r²SCAN+U and HSE06 gives CuCo<sub>2</sub>(PO<sub>4</sub>)<sub>2</sub> (P-1) an electronic permittivity of 3.17, an ionic permittivity of 3.63, a refractive index of 1.78, a birefringence of 0.109, a reflectance below the gap of 0.079 and an electronic polarisability of 14.5 Å³ per formula unit.

r²SCAN+U gives ilmenite-type sodium manganese trichloride a formation energy of -1.8 eV per atom. Experiment gives it a formation enthalpy of -214.5 kcal/mol (298 K, solution calorimetry).

r2SCAN gives Ba3La2(CO3)5F2 (C2/m) a rms displacement along one axis at 0 K (Ba) of 0.039 Å, a rms displacement along one axis at 0 K (La) of 0.033 Å, a rms displacement along one axis at 0 K (C) of 0.052 Å, a rms displacement along one axis at 0 K (O) of 0.064 Å and a rms displacement along one axis at 0 K (F) of 0.071 Å.

r2SCAN predicts that CuAu-ordered Ga<sub>0.5</sub>Al<sub>0.5</sub>N (temp. 300 K) has a frequency below which heat is carried in 100 nm grains (50%) of 179 cm-1 and a frequency below which heat is carried in 100 nm grains (90%) of 347 cm-1.

r2SCAN predicts that Cu3POSe3 (Cm) (remark: signs depend on the cell's orientation) has a Pockels coefficient (r33) of 0.78 pm/V, a Pockels coefficient (r21) of 0.60 pm/V, a Pockels coefficient (r51) of -0.58 pm/V and a Pockels coefficient (r62) of -0.51 pm/V.

HSE06 gives CaMg<sub>14</sub>FeO<sub>16</sub> (Pmmm) an electronic permittivity of 3.14, a refractive index of 1.77, a birefringence of 0.016, a reflectance below the gap of 0.077 and an electronic polarisability of 30.8 Å³ per formula unit.

r²SCAN+SOC predicts that BaSrAs2 (P-62m) (remark: The undoped crystal's own electrons and holes change the coefficient by 10 μV/K or more up to 10¹⁸ per cm³ at 600 K and up to 10¹⁹ at 900 K, and the second set's often at heavier doping and lower temperature too. Those values, of which some even have their sign reversed, hang on the gap, and on giving electrons and holes the same relaxation time. r2SCAN usually makes a gap too narrow. HSE06 gives these bands a gap of 0.82 eV) has a undoped conductivity over relaxation time (a, 300 K) of 3.4e-05 ×10¹⁸ per Ω m s, a undoped conductivity over relaxation time (a, 600 K) of 0.013 ×10¹⁸ per Ω m s, a undoped conductivity over relaxation time (a, 900 K) of 0.12 ×10¹⁸ per Ω m s, a undoped conductivity over relaxation time (c, 300 K) of 0.00018 ×10¹⁸ per Ω m s, a undoped conductivity over relaxation time (c, 600 K) of 0.091 ×10¹⁸ per Ω m s and a undoped conductivity over relaxation time (c, 900 K) of 1.1 ×10¹⁸ per Ω m s.

r²SCAN+rVV10 gives SnGe2As3 (C2/m) a mean on site force constant (Sn) of 174 N/m, a mean on site force constant (Ge) of 173 N/m and a mean on site force constant (As) of 136 N/m.

r2SCAN predicts that Dy<sub>2</sub>GeO<sub>5</sub> (C2/c) has an electron Frohlich coupling of 2.07, an electron polaron binding of 128 meV, an electron polaron mass of 0.66 m_e and a mean longitudinal polar phonon of 60 meV.

r²SCAN+rVV10 predicts that La<sub>2</sub>ZnS<sub>4</sub> (Pnma) has a vibrational free energy (50 K) of 32 meV/atom, a vibrational free energy (100 K) of 27 meV/atom, a vibrational free energy (200 K) of 8 meV/atom, a vibrational free energy (298 K) of -23 meV/atom, a vibrational free energy (600 K) of -159 meV/atom and a vibrational free energy (1000 K) of -398 meV/atom.

HSE06+SOC gives p-type conduction in Ba<sub>4</sub>AsPO (Cmcm) a Seebeck coefficient at 300 K (doping 1e+18 per cm³) of 410 μV/K, a Seebeck coefficient at 300 K (doping 1e+19 per cm³) of 223 μV/K, a Seebeck coefficient at 300 K (doping 1e+20 per cm³) of 103 μV/K and a Seebeck coefficient at 300 K (doping 1e+21 per cm³) of 56 μV/K.

r2SCAN gives Ca5Pt2 (C2/c) a rms displacement along one axis at 298 K (Ca) of 0.121 Å and a rms displacement along one axis at 298 K (Pt) of 0.117 Å.

r²SCAN+rVV10 gives GeSiS<sub>3</sub> (P2<sub>1</sub>/c) a percent change of axes for 1 percent of volume (a) of 0.39, a percent change of axes for 1 percent of volume (b) of 0.53 and a percent change of axes for 1 percent of volume (c) of 0.10.

r²SCAN+SOC gives PbSn<sub>3</sub>Te<sub>4</sub> (Cmmm) (remark: The undoped crystal's own electrons and holes change the coefficient by 10 μV/K or more up to 10¹⁸ per cm³ at 300 K, up to 10¹⁹ at 600 K and up to 10²⁰ at 900 K, and the second set's often at heavier doping and lower temperature too. Those values hang on the gap, and on giving electrons and holes the same relaxation time. r2SCAN usually makes a gap too narrow. HSE06 gives these bands a gap of 0.05 eV) a undoped Seebeck coefficient (c, 300 K) of 37 μV/K, a undoped Seebeck coefficient (c, 600 K) of 51 μV/K and a undoped Seebeck coefficient (c, 900 K) of 68 μV/K.

r²SCAN+SOC predicts that AgCu<sub>3</sub>In<sub>4</sub>Te<sub>8</sub> (P1) (remark: The undoped crystal's own electrons and holes change the coefficient by 10 μV/K or more up to 10¹⁸ per cm³ at 600 K and up to 10¹⁹ at 900 K, and the second set's often at heavier doping and lower temperature too. Those values, of which some even have their sign reversed, hang on the gap, and on giving electrons and holes the same relaxation time. r2SCAN usually makes a gap too narrow. HSE06 gives these bands a gap of 0.75 eV) has a undoped Seebeck coefficient with scattering by density of states (300 K) of -477 μV/K, a undoped Seebeck coefficient with scattering by density of states (600 K) of -229 μV/K and a undoped Seebeck coefficient with scattering by density of states (900 K) of -155 μV/K.

r²SCAN+rVV10 predicts that InSbSe<sub>2</sub> (R-3m) (temp. 300 K) has a frequency below which heat is carried in 100 nm grains (50%) of 44 cm-1 and a frequency below which heat is carried in 100 nm grains (90%) of 110 cm-1.